Calculated properties

Sn₃WP₆O₂₄ (space group R3, #146) | DFT-r2SCAN | bulk elastic modulus 58 GPa
Cu₂Mg₂CaSi₂ (space group R3̄m, #166) | DFT-r2SCAN | ε_2 at 0.5 eV excluding the intraband (Drude) term 6.2 | ε_2 at 0.75 eV excluding the intraband (Drude) term 2.0 | ε_2 at 1 eV excluding the intraband (Drude) term 0.93 | ε_2 at 1.25 eV excluding the intraband (Drude) term 4.1 | ε_2 at 1.5 eV excluding the intraband (Drude) term 13 | ε_2 at 2 eV excluding the intraband (Drude) term 13
Zn₁₇HfLa (space group R3m, #160) | DFT-r2SCAN | ω_p 3.89 eV | root-mean-square Fermi velocity 7.03 ×10⁵ m/s | ρ_0λ product 23.8 ×10⁻¹⁶ Ω m² | min. plasma freq. 3.80 eV | largest intraband plasma frequency 4.05 eV | figure of merit ρλ along the optimal transport axis 23.1 ×10⁻¹⁶ Ω m²
Ru₂Sr₂CP₂ (space group C2/m, #12), Mössbauer hyperfine parameters of 99Ru | DFT-r2SCAN | Ru isomer shift relative to Ru metal -0.14 mm/s | Ru Mössbauer quadrupole coupling constant e²qQ 0.14 mm/s | electric field gradient V_zz at Ru 1.87 ×10²¹ V/m² | Ru quadrupolar asymmetry parameter η_Q 0.86
Ir₃Sr₂Sb₄ (space group Fmmm, #69) | DFT-r2SCAN | D(E_F) with spin-orbit interaction 0.59 per eV per atom
FeNbMo2Se8 (space group Pmm2) | r²SCAN+rVV10 | normalized first moment of the occupied Se 4p projected density of states about E_F -3.52 eV
Cu₃Mo₂O₁₀H₂ (space group P1̄, #2) | DFT-r2SCAN | elastic tensor component C11 59.3 GPa | elastic tensor component C12 16.6 GPa | elastic tensor component C13 32.9 GPa | elastic tensor component C22 76.5 GPa | elastic tensor component C23 24.0 GPa | elastic tensor component C33 104 GPa
Fe₈Ta₃Hf (space group R3m, #160) | DFT-r2SCAN | average QTAIM charge of Hf 1.43 e | average QTAIM charge of Ta 0.78 e | average QTAIM charge of Fe -0.47 e
AlCuCoTa (space group F4̄3m, #216) | DFT-r2SCAN | orbital-resolved DOS at E_F for Ta 5d (eV⁻¹ per Ta atom) 0.061 | orbital-resolved DOS at E_F for Co 3d (eV⁻¹ per Co atom) 0.095 | orbital-resolved DOS at E_F for Cu 3d (eV⁻¹ per Cu atom) 0.016 | orbital-resolved DOS at E_F for Al 3p (eV⁻¹ per Al atom) 0.022
AgPd₆Mo (space group P4/mmm, #123) | DFT-r2SCAN | small-sphere absorption in water over the 400–700 nm range 9.2 μm²/μm³ | small-sphere absorption in water over the 700–1350 nm range 2.3 μm²/μm³
Cu₄La₃P₄ (space group Immm, #71) | DFT-r2SCAN | average QTAIM atomic volume of La 21.2 Å3 | average QTAIM atomic volume of Cu 14.0 Å3 | average QTAIM atomic volume of P 20.3 Å3
BeAgPO₄ (space group I4̄, #82) | DFT-r2SCAN | ΔE_hull 32 meV per atom | cohesive energy (E_coh) 5.21 eV per atom | density 4.24 g/cm^3
NiBaF₆ (space group R3̄m, #166) | DFT-HSE06 | computed E_gap 4.1 eV
Cr₂GaO₆ (space group P4₂/mnm, #136) | r²SCAN+U | ε_2 at 0.5 eV excluding the intraband (Drude) term 17 | ε_2 at 0.75 eV excluding the intraband (Drude) term 18 | ε_2 at 1 eV excluding the intraband (Drude) term 17 | ε_2 at 1.25 eV excluding the intraband (Drude) term 10 | ε_2 at 1.5 eV excluding the intraband (Drude) term 7.7 | ε_2 at 2 eV excluding the intraband (Drude) term 2.3
Pt₂SbTe (space group R3m, #160) | r²SCAN+rVV10 | ħω_p (intraband, unscreened) 6.58 eV | smallest eigenvalue of the unscreened plasma frequency tensor 4.98 eV | position of the lowest plasmon resonance 14.83 eV | localised surface plasmon Q factor (−ε_1/ε_2) for 633 nm light 0.71 | solar absorptance α_s (opaque) 30 % | visible light transmittance of a 10 nm film 26 %
Zn₂Pt₉V (space group P4/mmm, #123) | DFT-r2SCAN | net magnetic moment μ 0.0 Bohr magnetons per atom